Computed values

Cu$_{4}$Zn$_{2}$SiGeS$_{4}$Te$_{4}$ in Amm2, No. 38 / r²SCAN / ΔE$_{f}$: -0.36 eV per atom
HfNbCS in P$\bar{6}$m2, No. 187 / r²SCAN / lattice parameter a: 3.353 Å / length of lattice vector c: 11.70 Å / mass per unit volume: 9.196 g/cm³ / mean nearest-neighbour (NN) spacing: 2.343 Å